Within WC, Ag2BC2 [I4/mmm, #139] is found to have a DOS within ~0.2 eV of EF of 0.346 states/eV per atom.

Within GGA-PBEsol, VRuN [P4/nmm] is found to have a bulk modulus K of 324 GPa.